Q: What does r2SCAN give for an O atom (bonded to 2 Ga and 1 Zn at 1.85 to 1.95 Å) in amorphous InGaZnO4 (cooled at 270 K/ps) (defect-free, quenched sample 1) (remark: such values missed their lab check; a learned potential made the glass)?
A: The C_Q(¹⁷O) is 5.79 MHz and the EFG asymmetry parameter η is 0.44.

Task: estimate the HSE06 on r2SCAN geometries result for an O atom (bonded to 1 In and 2 Ga at 1.81 to 2.16 Å) in amorphous In-Ga-Zn-O (In:Ga:Zn = 2:1:1) (melt-quench model no. 2, without defects) (remark: such values missed their lab check; a learned potential made the glass).
Answer: C_Q(¹⁷O) -5.07 MHz